We ran r²SCAN-D4//ωB97X-D3(BJ) on the gas-phase dissociative ionization e⁻ + Y(MeCp) → Y⁺ + MeCp + 2 e⁻ (remark: not checked against measurements; a ground state's spin is unsure) and found that its thermochemical threshold energy at 0 K is 9.77 eV. When the gas-phase dissociative ionization e⁻ + RuCpMe(CO) → RuCp(CO) + CH3⁺ + 2 e⁻ is calculated with PBE0-D3(BJ)//ωB97X-D3(BJ) (remark: not checked against measurements), the thermochemical threshold energy at 0 K is 12.43 eV. When the gas-phase electron-impact dissociative ionization e + BHF → BH⁺ + F + 2e is calculated with B2GP-PLYP-D3(BJ)//ωB97X-D3(BJ) (remark: not checked against measurements), the thermochemical threshold energy at 0 K is 15.95 eV. We ran ωB97M-V//ωB97X-D3(BJ) on the gas-phase dissociative ionization e⁻ + GeH2(OH) → GeH2 + OH⁺ + 2 e⁻ (remark: not checked against measurements) and found that its thermochemical threshold energy at 0 K is 16.05 eV.